According to r²SCAN+SOC, PbBi2Po2S2 [R-3m, no. 166] has a spin splitting of the valence band of 0.00 meV, a valence-band spin-splitting coefficient α of 0.00 eV Å, a spin splitting of the conduction band of 0.00 meV and a spin-splitting coefficient αCB of 0.00 eV Å.
According to r2SCAN, Sc2RuGaC [P4/mmm, no. 123] has a real part of the dielectric function at 633 nm of -0.59 and an imaginary dielectric function ε2(633 nm) of 20.
At the r2SCAN level, Pd4Pt7Cu [P-3m1, no. 164] shows a nearest-neighbour bond length d(Pt–Cu) of 2.62 Å, a dNN(Pd–Pd) of 2.75 Å and a dNN(Pt–Pt) of 2.75 Å.
At the HSE06 level, MgRuIrO6 [P-31c, no. 163] shows a calculated bandgap Eg for a single spin orientation of 1.12 eV.